rev-vdW-DF2 run on CHOH/Rh(111) with 1.9 EtCp nm⁻² preadsorbed, periodic surface cell of 1.57 square nanometres finished: adsorbate net charge from Bader charge analysis = -0.18 e, work function shift upon adsorption = 0.14 eV, largest harmonic frequency of the adsorbed species = 3259 cm-1
rev-vdW-DF2 run on atomic O adsorbed on Si-terminated TaSi2(10-12) precovered with 15.7 Si per nm², 1.53 nm² cell (remark: the surface itself rearranges; the layer rearranges into a lower form than its reference; the layer has a lower arrangement that the search missed; the layer is metastable) finished: adsorbate net charge from Bader charge analysis = -1.62 e, work function shift upon adsorption = 0.06 eV, largest harmonic frequency of the adsorbed species = 675 cm-1
rev-vdW-DF2 run on C2H5 adsorbed on Ru(0001) with a precoverage of 9.8 CO nm⁻², periodic surface cell of 1.02 square nanometres finished: adsorbate net charge from Bader charge analysis = -0.05 e, work function shift upon adsorption = -0.38 eV, largest harmonic frequency of the adsorbed species = 3070 cm-1
rev-vdW-DF2 run on OH adsorbed on Ir(211) with a precoverage of 9.1 CO nm⁻², periodic surface cell of 1.09 square nanometres finished: adsorbate net charge from Bader charge analysis = -0.36 e, work function shift upon adsorption = -0.03 eV, largest harmonic frequency of the adsorbed species = 3612 cm-1